Calculated properties

LiFeAs [P4/nmm], (100) surface, 3.8 Å film
functional: MACE-MPA-0 (machine-learned potential)
surface formation energy: 1.10 J/m2

Ga5P4As [Imm2], (100) surface, 5.9 Å film
functional: MACE-MPA-0 (machine-learned potential)
surface formation energy: 0.71 J/m2